We ran PW91 on pyrite-type ZnSe2 (Pa-3) and found that its calculated minimum vertical band gap is 0.937 eV. When P2V2O7 (No. 14) is calculated with PBE+U, the calculated lowest unoccupied minus highest occupied band energy on the Brillouin-zone sampling grid (can exceed the band gap, 0 if smaller than 0.1 eV) is 3.17 eV. We ran MACE-MPA-0+D3(BJ) (machine-learned potential) on Ga2Al2GeO8 (No. 12) (uniaxial strain ε = -1.2% along [001]) and found that its volume per atom is 10.6 Å3/atom. We ran PET-OMat-S (machine-learned potential) on TiAl (No. 187) (+1.6% biaxial strain parallel to (11-20)) and found that its volume per atom is 16.9 Å3/atom.